Computed values

CoNiSi4 [P4/mmm] (+1.5% biaxial strain in the (001) plane) was studied in PBE, where its calculated band gap Eg equals 0.0 eV. Within PBEsol, WMo2N3 [Cmc21] (+1.5% biaxial strain in the (001) plane) is found to have a mean density of states in a window of roughly ±0.4 eV centred on EF of 0.460 states/eV per atom, a ΔE vs. the undeformed cell of 9.302 meV per atom and an average in-plane stress (tensile positive) of 10.14 GPa. Within PBEsol, GeSi2N4 [Pm, no. 6] ((001)-plane biaxial strain: +2.4%) is found to have an a-axis length of 7.943 angstrom, a unit cell dimension b of 3.038 angstrom, a c lattice constant of 7.699 angstrom, a mass density of 3.847 g/cm³, a mean nearest-neighbor separation of 1.767 angstrom and a distance from nitrogen to the closest atom in its first coordination shell of 1.724 angstrom. Within PBE, TiTaSi4 [F222, no. 22] (pressurized to 2.5 GPa) is found to have an a-axis length of 4.794 angstrom, a unit cell dimension b of 8.286 angstrom, a c lattice constant of 8.581 angstrom, a mass density of 6.648 g/cm³, a mean nearest-neighbor separation of 2.536 angstrom and an avg. NN distance at the Ta site (10 neighbors) of 2.691 angstrom. Within PBEsol, tetragonal ruthenium sesquisilicide is found to have an E_f of -0.7 eV per atom. ZrNbCN [R3m, no. 160] was studied in PBEsol, where its mean density of states in a window of roughly ±0.2 eV centred on EF equals 0.328 states/eV per atom and its average vF equals 6.791 10⁵ m/s. RbNbF3 [Pm-3m] was studied in PET-MAD-S 1.6 (machine-learned potential), where its V/N equals 16 Å³ per atom. NbTaLi2O6 [R3, no. 146] was studied in PBE, where its directional harmonic mean hole mass ⟨1/mh*⟩⁻¹ equals 1.991 m_0. PtRh [R-3m, no. 166] ((10-10)-plane biaxial strain: -1.5%) was studied in PBE, where its V/N equals 15 Å³ per atom. Within LDA, ordered CsBr0.5I0.5 [P4/mmm, no. 123] is found to have an E_f of -2.2 eV per atom. Within BLYP, 2H-aluminum phosphide is found to have a polycrystalline shear modulus in the Voigt-Reuss-Hill approximation of 48.82 GPa, a Young's modulus (Voigt–Reuss–Hill average) of 120.4 GPa, a second-order elastic constant C11 of 146.6 GPa, a second-order elastic constant C12 of 46.71 GPa and a second-order elastic constant C13 of 31.15 GPa. ScB2N3 [P63/mmc, no. 194] was studied in rev-vdW-DF2, where its E_f equals 0.3 eV per atom.